* antiperovskite AlSc<sub>3</sub>N: DFT (PBEsol) density of states within about 0.4 eV of the Fermi level 0.442 states/eV per atom, highest zone-centre vibration of the computed cell 516.2 cm⁻¹
* PtTa<sub>4</sub> in I4/m: PET-OMat-S (machine-learned potential) volume 17.6 Å³/atom
* SnCuPdSc in F-43m: PET-MAD-S 1.6 (machine-learned potential) formation energy -0.65 eV/atom
* AlSb in F-43m, +2% uniaxial strain along [110]: DFT (r2SCAN) density 4.138 g/cm³, mean distance to the nearest neighbour 2.679 Å, shortest distance from Al to its first shell of neighbours 2.679 Å, longest distance from Al to its first shell of neighbours 2.695 Å, mean transverse strain -0.497 %; vs experiment: unstrained AlSb (cubic, F-43m): density = 4.26 g/cm³ (298 K)
* AlZr<sub>6</sub>Ag in P4/mmm: PET-OMat-S (machine-learned potential) volume 21.2 Å³/atom
* HfSn<sub>2</sub>SiO<sub>8</sub> in Imm2: PET-MAD-S 1.6 (machine-learned potential) bulk modulus 223 GPa
* InLiTiZr in P4mm: WC (remark: doubtful) mean Fermi velocity 2.244 10⁵ m/s
* InSc<sub>3</sub>Sr<sub>2</sub>O<sub>8</sub> in Cm, +1.5% (100) biaxial strain: DFT (r2SCAN) volume 13.0 Å³/atom
* GaInAg<sub>4</sub>O<sub>8</sub> in I-4: DFT (r2SCAN) density 7.535 g/cm³, mean distance to the nearest neighbour 2.028 Å, lattice constant a 5.636 Å, lattice constant c 10.32 Å, mean distance from In to its 8 nearest neighbours 2.367 Å, mean distance from Ga to its 8 nearest neighbours 2.265 Å
* Hg<sub>3</sub>BeS<sub>4</sub> in P-43m: optB88-vdW (remark: doubtful: the gap is so narrow that the bands may be inverted) mean electron effective mass 0.07 m_e
* RbH<sub>2</sub>I in Pmmn: DFT (PBEsol) volume 33.1 Å³/atom
* Al<sub>3</sub>RhRu<sub>4</sub>Ti<sub>2</sub> in P4mm: DFT (r2SCAN) resistivity from phonons at 300 K (in the basal plane) 14.19 μΩ cm, resistivity from phonons at 300 K (along c) 19.04 μΩ cm, electron-phonon coupling constant λ 0.327, electrons' mean free path at 300 K 9.829 nm
* VWSe3Te in P3m1, on the lattice of NbWSe3Te: DFT (LDA) net magnetic moment 0.12 μB/atom
* Ag2H6As2IBr in Pm: DFT (PBEsol) formation energy -0.08 eV/atom
* ZrWS<sub>2</sub>Se<sub>2</sub> in P3m1, +1.6% (0001) biaxial strain: rVV10 lowest optical phonon at the zone centre (negative if imaginary) 19.72 cm⁻¹
* Al<sub>3</sub>Hf<sub>6</sub>CN<sub>2</sub> in C2/m: BEEF-vdW (remark: doubtful) energy of mixing from Hf2AlN and Hf2AlC in the R-3m structure -21.19 meV/atom
* Li<sub>2</sub>RbCsBr<sub>3</sub>Cl in Amm2: hybrid DFT (HSE06) density 3.240 g/cm³, mean distance to the nearest neighbour 2.751 Å, lattice constant a 7.807 Å, lattice constant b 4.314 Å, lattice constant c 15.44 Å, mean distance from Br to its 2 nearest neighbours 2.541 Å
* Ni<sub>2</sub>PtFe in F222: r2SCAN+rVV10 volume 12.1 Å³/atom
* strontium titanate in P2<sub>1</sub>/m: DFT (r2SCAN) shortest distance from Ti to its first shell of neighbours 1.753 Å, longest distance from Ti to its first shell of neighbours 2.012 Å
* Sn<sub>3</sub>Mg<sub>4</sub>GeP<sub>8</sub> in P1: DFT (PBEsol) (remark: doubtful: two programs disagree under PBEsol) formation energy -0.29 eV/atom
* Sn2Si3Ge3 in Pm, +1% uniaxial strain along [001]: DFT (PBEsol) energy relative to the unstrained cell 0.874 meV/atom, uniaxial stress, positive in tension 1.158 GPa
* MgLa2SnO6 in R-3: hybrid DFT (HSE06) theoretical band gap 6.04 eV
* LiSrZrAu in F-43m: SCAN+rVV10 density of states within about 0.2 eV of the Fermi level 0.760 states/eV per atom, mean Fermi velocity 2.586 10⁵ m/s
* AlNb<sub>2</sub>Sc in P4/mmm: hybrid DFT (HSE06) elastic constant C11 140.0 GPa, elastic constant C12 154.2 GPa, elastic constant C13 86.94 GPa, elastic constant C33 209.4 GPa, elastic constant C44 85.94 GPa